DFT results

According to HSE, a Si dangling-bond site backed by three N and substituted with Al, near the interface of Si₃N₄ on the polar orientations of GaN (1.0 Å deep in a-Si₃N₄ on N-face GaN (0001̄), interface 2) (remark: one site in one model; a hybrid's energy for a metal is a doubtful reference; not checked against measurements) has a passivation reaction energy (negative if exothermic) exchanging atoms with fcc Al and Si (Fermi level at mid-gap of GaN) of -0.48 eV.